First-principles data

crystal; symmetry; system; functional; remark; result
L12 Zr3Al(111) with a flat, clean surface; -; (1×1) surface cell; LAK + Boltzmann transport; "the same calculation in r2SCAN missed its lab check on pure metals; a lower electronic state was found but not used"; "complement of the specularity parameter, 1 - p (0 for specular scattering) 0.842; Δρ·d per surface, thick-film limit 20.82 μΩ cm nm; drift-momentum loss fraction 1 − p on electron scattering, as calculated before relaxation (specular = 0) 0.867; thickness-normalised excess resistivity Δρ·d for one surface of a thick film, 100% diffuse scattering 24.73 μΩ cm nm"
β-phase Si3N4(0001) with surface group densities of 6.0 nm⁻² (NH2) and 6.0 nm⁻² (NH); -; reaction N-H* + AlMe2(OiPr) → N-AlMe(OiPr)* + CH4 (first ligand exchange), slab model with a 1.50 nm² lateral cell; r2SCAN+rVV10; -; d_Al-N (new bond, final state) 1.77 Å
S substituting for Si at the coincidence interface of Pnma NiSi(010) with two sheets of graphene; -; 1 solute atom/1.13 nm², supercell matching 4:21 surface cells, rotation θ = 12.6°, ε(graphene) = 2.4%, 1%; r2SCAN+rVV10; "not checked against measurements; an idealized interface, with no sites tried inside the graphene"; solute binding energy at the most stable site relative to a substitutional site in bulk NiSi, negative if bound -2.02 eV
one chlorine atom introduced into the amorphous Ta4N5 structure; -; avg. over cells, w/o ZPE; PBEsol on rescaled r2SCAN geometries; "not checked against measurements; a most stable site has a host atom moved to another place, and a lower one may have been missed; the glass itself settled at a site, which makes this unsure; an unconverged hop may be higher; leaves out a cell with no converged saddle; for H in metallic glasses such barriers are mostly above the measured ones; a learned potential made the glass"; Ea,diff 3.26 eV
cyclo[CH2CH2CH2CH2CHCH]* → cyclo[CH2CH2CH2CHCHCH]* + H* on W(110); -; -; RPBE//rev-vdW-DF2; -; "energy barrier for the surface reaction from the adsorbed initial state 0.33 eV; apparent activation energy relative to the gas-phase reactant -0.14 eV"
adsorbate-free Ru(0001); -; "Cl atom (bonded to Hf, and to Ru of the surface; one of 3 alike) of intact adsorbed HfCl4, surface coverage 0.99 nm⁻²"; PBEsol ΔSCF on r2SCAN+rVV10 geometries; its lab check passed, but had no case like this; Cl 2p3/2 core-level binding energy relative to EF (calibrated against one experimental peak) 198.61 eV
Cu; Fm-3m; Cl-S pair (Cl on Cu's site and S on Cu's site), 108-site supercell; r2SCAN; "not checked against measurements; the two sharing one site, which wasn't tried, may be lower; the interaction reaches far, so further shells and periodic images may matter; only an order of magnitude, with no vibrational entropy"; "common logarithm of the equilibrium pair formation constant at 100 °C (pairs over the product of unbound solutes, each normalised per host atom, at infinite dilution) 7.8; common logarithm of the equilibrium pair formation constant at 400 °C (pairs over the product of unbound solutes, each normalised per host atom, at infinite dilution) 4.8"
hafnium zirconate (HfZrO4); Pc; aluminum-on-hafnium substitution (AlHf), polar orthorhombic phase, Hf and Zr in alternate (001) planes, charge +1, spin 1, about C1 symmetry, nucleus: Al with 5 O at 1.84 to 1.94 Å, part of the defect, 1.94 Å from the atom with the most spin; HSE06; a lower, rearranged state exists; "e²qQ/h of ²⁷Al 4.60 MHz; η 0.61; Voronoi spin population of the atom -0.009 electrons; atomic s spin population ρs (PAW sphere) -0.004 electrons; integrated p spin density inside the atomic PAW sphere -0.006 electrons; atomic d spin population ρd (PAW sphere) -0.001 electrons"